First-principles data

NaSnBi2 in P4/mmm was studied in GGA-PBEsol (remark: doubtful: the cell and its end members may not have kept one structure), where its mixing energy relative to NaSn₃ and NaBi₃ in the Pm-3m structure equals -7.667 meV/atom.
Within WC, Na2Sn5Bi in I4/mmm (remark: doubtful: the cell and its end members may not have kept one structure) is found to have a mixing energy relative to NaSn₃ and NaBi₃ in the Pm-3m structure of -2.452 meV/atom.